Computed values

Compound	System	Theory	Remark	Change in adsorption energy from the clean surface (positive if weaker) [eV]
hydrogen adatom on CO-precovered iridium (111) (5.6 × 10¹⁴ CO per cm²)	A = 1.61 nm²	optB88-vdW//rev-vdW-DF2	the same calculation in rev-vdW-DF2 missed its lab check on clean surfaces; the clean surface's cell may differ in width	0.05
Zn(C2H5)2 on Cl-precovered Mo(110) (8.0 Cl/nm²)	A = 1.12 nm²	r²SCAN+rVV10//rev-vdW-DF2	the same calculation in rev-vdW-DF2 missed its lab check on clean surfaces; the layer rearranges into a higher form than its reference, and a lower one may exist; an adsorbed state may be short-lived; it may split as it lands	1.10